Computed values

Calculations on a C atom (bonded to H, 2 C and Co; one of 5 alike) of intact adsorbed CoCp(CO)2 on (111) surface of iridium with 25% of its fcc hollows occupied by oxygen in a 2×2 superstructure (surface coverage 0.98 nm⁻²) with r2SCAN ΔSCF on r2SCAN+rVV10 geometries (remark: not checked against measurements; partly dissociated, with a bond stretched by over 18%; at best metastable, as a reacted form is lower; a bond of the surface opens) yield a core-level C 1s binding-energy shift (relative to C bonded to H, 2 C and Co in gaseous CoCp(CO)2, after adding the adsorbate-free surface's work function) of -1.32 eV, an initial-state part of the C 1s shift (relative to C bonded to H, 2 C and Co in gaseous CoCp(CO)2, after adding the adsorbate-free surface's work function) of 1.02 eV and a final-state (screening) part of the C 1s shift (relative to C bonded to H, 2 C and Co in gaseous CoCp(CO)2, after adding the adsorbate-free surface's work function) of -2.34 eV.
With r2SCAN+rVV10//rev-vdW-DF2, we obtain for solid Ga(C3H9As)Br3 (C3H9As has SMILES C[As](C)C) (molecular crystal, sp. gr. P21/m, Z(primitive) = 2) (remark: the same calculation in rev-vdW-DF2 missed its lab check on differences between like compounds; melting and decomposition are ignored) a vapour pressure at 25 °C expressed as log₁₀(p/Pa) of -3.6, a vapour pressure at 100 °C expressed as log₁₀(p/Pa) of 0.3, a vapour pressure at 150 °C expressed as log₁₀(p/Pa) of 2.1, a vapour pressure at 200 °C expressed as log₁₀(p/Pa) of 3.5 and a T$_{subl}$ at p$_{sat}$ = 1 Torr of 423 K.
Calculations on the reaction SiH2Cl2(g) → SiHCl2* + H* (dissociative adsorption) at two neighbouring atoms of a step's edge (bare C and bare C) on otherwise H-covered 4H-SiC(0001) with bilayer steps (2.62 nm² cell) with r2SCAN+rVV10 yield a transition-state interatomic distance of the Si–C bond made in the reaction of 4.11 Å, a transition-state interatomic distance of the H–C bond made in the reaction of 1.57 Å, a TS bond length of the Si–H bond that is cleaved of 1.64 Å and a ν$_{i}$(TS), lower bound of 1051 cm^-1.
With HSE06, we obtain for Si on Al's site in θ-Al2O3 [C2/m] (in its lowest form at each charge) (remark: not checked against measurements) a V$_{rel}$ (q = -1, E$_{F}$ = VBM) of 4.0 Å³, a V$_{rel}$ (q = -1, E$_{F}$ = CBM) of -3.3 Å³, a slope of defect formation energy vs. (001) biaxial tensile strain, charge state -1, Fermi level at VBM of -6 meV/% and a dE_f/dε (uniaxial stress ∥ [100], tensile ε > 0, q = -1, E$_{F}$ = E$_{VBM}$) of -62 meV/%.
Calculations on loss of one Br atom from adsorbed SiBr$_{2}$CH$_{3}$ to the surface, forming SiBrCH$_{3}$* and Br*, on Si-terminated TiSi$_{2}$ (C54) (111) with harmonic transition-state theory on rev-vdW-DF2 (remark: this method missed its lab check on barriers) yield a log10(k$_{1}$/s⁻¹), forward step, T = 200 °C of 11.6, a log10(k$_{1}$/s⁻¹), forward step, T = 300 °C of 11.8, a log10(k$_{1}$/s⁻¹), forward step, T = 400 °C of 11.9 and a log10 of the reverse reaction rate per site in s⁻¹ at unit coverages and 300 °C of 10.9.
Calculations on interstitial Au in beta-Si3N4 [P63/m] (charge -2, spin 1/2, about Cs symmetry, nucleus: Si with 4 N at 1.78 to 1.89 Å and 1 Si at 2.47 Å, with the most spin, mean of 2 alike) with HSE06 (remark: this charge is never the stable one) yield a Voronoi atomic spin population ρ of 0.225 electrons, an atomic s spin population ρ$_{s}$ (PAW sphere) of 0.023 electrons, an integrated p spin density inside the atomic PAW sphere of 0.058 electrons and an integrated d spin density inside the atomic PAW sphere of 0.031 electrons.
Calculations on N on the O site (NO) in monoclinic zirconia [P2$_{1}$/c] (Wyckoff position 4e, coordinated by 3 Zr and 1 O at an average distance of 2.21 Å) with HSE06 yield a minimum N–O interatomic distance in charge state +2 of 1.37 Å, a distance of the N atom from the lattice site, charge +2 of 0.70 Å, a minimum N–O interatomic distance in charge state +1 of 1.48 Å, a distance of the N atom from the lattice site, charge +1 of 0.59 Å, a minimum N–Zr interatomic distance in charge state 0 of 2.13 Å and a distance of the N atom from the lattice site, charge 0 of 0.04 Å.
With a mean-field microkinetic model on optB88-vdW//rev-vdW-DF2 (worse than guessing on published processes), we obtain for Co(CH$_{2}$CHCH$_{2}$)(CO)$_{3}$/SiH$_{3}$N(CH$_{3}$)$_{2}$ thermal ALD of CoSi$_{2}$ (Co(CH$_{2}$CHCH$_{2}$)(CO)$_{3}$ dosed first) on Si-terminated CoSi$_{2}$(111) (doses: 10 Pa for 2 s then 100 Pa for 10 s, with 5 s purges) (remark: this model missed its lab check; growth from the precursor alone may be false; the model has no sink for the precursor's carbon, so any that stays limits growth; unlimited, CVD-like growth from an endless supply of gas, with solid C favoured) a net GPC (Co, 400 °C) of 12 atoms/nm² and a net GPC (Si, 400 °C) of 24 atoms/nm².
Calculations on the gas-phase ion-pair formation e⁻ + MoCp2Br → MoCpBr⁺ + Cp⁻ + e⁻ with r2SCAN-D4//ωB97X-D3(BJ) (remark: not checked against measurements) yield a thermochemical threshold at 0 K of 8.22 eV.
With HISS + one-dimensional multiphonon theory with HSE06 coupling, we obtain for a La vacancy (VLa) in hexagonal lanthanum oxide (spin state with total moment 0 μB for defect charge -1 and 1 μB for defect charge -2, metastable form of the defect at charge -2) (remark: a lower electronic state was found; one charge is never the lowest (negative U); the carrier changes its orbital on the way; one vibration describes it poorly; the host also self-traps holes; other routes probably dominate; near or past the s-wave limit, so it only shows fast capture; such values missed their lab check badly, and real capture can be far faster) a direct non-radiative multiphonon capture cross-section for holes at room temperature, defect initially in charge state -2 of 4.9e-15 cm².
With r2SCAN, we obtain for chlorine incorporated in place of oxygen in an amorphous In-Ga-O network (In-to-Ga ratio of 3 to 1) (averaged over sites) (remark: a learned potential made the glass; not checked against measurements) a ΔE$_{rxn}$ of O vacancy filling (½Cl$_{2}$ reference, charge +2 → +1, E$_{F}$ = E$_{C}$, negative when favored) of -1.02 eV.
Calculations on Ni on Si's site in GeSi3 [P-4m2] (an ordered alloy, on the 1c site with 4 Si neighbours at a mean 2.36 Å) with r2SCAN with HSE06 band edges (remark: less sure for a partly filled d or f shell; this method missed its lab check) yield an E(0/-1) - E$_{VBM}$ of 0.52 eV and an E$_{CBM}$ - E(0/-1) of 0.40 eV.
With ωB97X-D3(BJ), we obtain for gaseous Cu(vtms)⁺ (singlet, rearranged, cation of: (vinyltrimethylsilane)copper) a ZPE correction of 4.228 eV.
With HSE06, we obtain for SrPd$_{2}$P$_{2}$ [I4/mmm] (at the r2SCAN equilibrium geometry) a ballistic-limit conductance per cross-sectional area, current crossing the (001) plane of 0.624 ×10¹⁵ S/m², a ballistic-limit conductance per cross-sectional area, current crossing the (100) plane of 0.479 ×10¹⁵ S/m², a ballistic-limit conductance per cross-sectional area, current crossing the (110) plane of 0.482 ×10¹⁵ S/m², a ballistic-limit conductance per cross-sectional area, current crossing the (101) plane of 0.514 ×10¹⁵ S/m² and a ballistic-limit conductance per cross-sectional area, current crossing the (111) plane of 0.497 ×10¹⁵ S/m².
Calculations on a Cl atom (bonded to Si of the surface; one of 2 alike) of reacted SOCl2 (split into OS (on Si) and 2 × Cl (on Si)) on bare Si(100) in the p(2×2) buckled-dimer reconstruction (surface coverage 0.85 nm⁻²) with PBEsol ΔSCF on r2SCAN+rVV10 geometries (remark: its lab check passed, but had no case like this; other products may be lower) yield a binding energy E$_{b}$ of the chlorine 2p3/2 level with respect to the vacuum level of the surface without adsorbates (calibrated to one measured line) of 203.88 eV.
Calculations on an O atom (neighbours Ga at 1.81 Å (which has 4 O), Ga at 1.92 Å (3 O), In at 2.12 Å (5 O); 2.17 Å from the defect) at an O vacancy (charge 0; the missing O was bonded to 4 Ga; nearest metals Ga at 1.3 Å, Ga at 1.6 Å, Ga at 2.3 Å, Ga at 2.3 Å and Ga at 3.4 Å) in a-InGaO (In:Ga = 1:5) with HSE06 ΔSCF on r2SCAN geometries (remark: not checked against measurements; a learned potential made the glass) yield a ΔE$_{B}$(O 1s) with respect to the pristine-film O average of -0.02 eV.
Calculations on the reaction [C2H6N]* + Hf(OtBu)4 → OtBu* + [C2H6N]Hf(OtBu)3 (Hf(OtBu)4 = tetrakis(tert-butoxo)hafnium) at a full inhibitor layer of bis(dimethylamino)dimethylsilane (bound by SiMe2(NMe2)2 → SiC4H12N* + C2H6N*; 1.3 per nm²) on bare W(110) slab (1.48 nm² periodic slab, gas held at 10 Pa) with transition-state theory on r2SCAN+rVV10 (remark: not checked against measurements; from a constrained structure, not a true saddle; with estimated vibrations) yield a log₁₀ of the Arrhenius prefactor for the surface reaction starting from the adsorbed state, in s⁻¹, at 250 °C of 9.7 and a log10 of the first-order rate constant for reaction of the adsorbed species, in s⁻¹, at 250 °C of -31.1.
Calculations on (ethylcyclopentadienyl)(pyrrolyl)ruthenium adsorbed on a-TiO$_{2}$ with a surface OH coverage of 4.1 per nm² (A = 1.46 nm² per cell) with transition-state theory on r2SCAN+rVV10 (remark: not checked against measurements; one patch of a glass that a learned potential made) yield an Arrhenius activation energy of molecular desorption at 250 °C of 1.64 eV, a base-10 logarithm of the Arrhenius A factor for non-dissociative desorption in s⁻¹ at 250 °C of 18.9, a 150 °C rate constant for desorption as the intact molecule, as log10(k/s⁻¹) of -0.6, a 250 °C rate constant for desorption as the intact molecule, as log10(k/s⁻¹) of 3.1, a 350 °C rate constant for desorption as the intact molecule, as log10(k/s⁻¹) of 5.7 and a 450 °C rate constant for desorption as the intact molecule, as log10(k/s⁻¹) of 7.5.
With ωB97M-V//ωB97X-D3(BJ), we obtain for the gas-phase dissociation SnMeCl3⁻ → SnCl3⁻ + CH3 (remark: not checked against measurements) a dissociation energy at 0 K of 0.57 eV.
With r2SCAN, we obtain for a Ga atom (neighbours O at 1.83, 1.88 and 1.93 Å; H at 1.53 Å; nearest metal In at 2.99 Å; 1.53 Å from the defect) at an O vacancy holding two H (charge 0; as two H on metals; the missing O was bonded to 1 In, 1 Ga and 1 Zn; nearest metals Ga at 2.0 Å, Zn at 2.2 Å, In at 2.2 Å, Ga at 3.0 Å and Zn at 3.7 Å) in amorphous InGaZnO4 of low density (4.75 g/cm³) (remark: such values missed their lab check; a learned potential made the glass) a ⁷¹Ga quadrupole coupling constant (C_Q) of -30.9 MHz and an electric-field-gradient (EFG) asymmetry η of 0.29.
Calculations on rocksalt-structured AlN with substitutional Gd at a cation fraction of 4.17% (relaxed lattice parameters and positions (zero stress), one Al$_{46}$Gd$_{2}$N$_{48}$ SQS, no configurational averaging) with HSE06 on r2SCAN+rVV10 geometries (remark: this method missed its lab check; 4f levels left out) yield a computed bandgap energy (counting any defect levels) of 5.10 eV.
With HSE06 ΔSCF, we obtain for an O atom (bonded to 3 Al at 1.72 to 1.89 Å; 3.7 Å from the defect's centre; 2.9 Å into the amorphous Al2O3 from the interface at the Ga face (0001) of GaN) at an O vacancy (charge 0; 2.7 Å into the amorphous Al2O3 from the interface at the Ga face (0001) of GaN) in a stack of Al$_{2}$O$_{3}$-on-GaN heterostructure with (0001) substrate orientation (remark: atoms' shifts narrowly missed their lab check; one small model of the interface; the glass has partly ordered) an O 1s core-level shift with respect to the mean binding energy in the interior of a-Al$_{2}$O$_{3}$ without the defect of -0.68 eV.
Calculations on an O atom (bonded to 2 Ga and 1 Zn; 3.89 Å from the defect) at interstitial H (charge +1; as a hydroxyl; nearest metals Zn at 2.3 Å, Ga at 2.4 Å, Zn at 2.9 Å, Zn at 3.0 Å and In at 3.0 Å) in amorphous In-Ga-Zn oxide (In:Ga:Zn = 2:1:1) with r2SCAN (remark: not checked against measurements; a learned potential made the glass; the structure isn't a minimum in HSE06; without the cell's charged background, about 0.2 eV higher per unit of positive charge; with the core hole its sign may differ) yield an initial-state O 1s binding energy relative to the average for oxygen in the defect-free film of 0.61 eV and an initial-state O 1s core-level binding energy shift relative to the same atom in the defect-free structure of 0.23 eV.
With HSE06 on r2SCAN geometries, we obtain for an O atom (bonded to 2 Ga and 1 Zn at 1.81 to 2.03 Å) in amorphous In-Ga-Zn oxide (In:Ga:Zn = 1:1:2) (defect-free, quenched sample 1) (remark: such values missed their lab check; a learned potential made the glass) an electric quadrupole coupling constant C_Q of the O-17 nucleus of 5.64 MHz.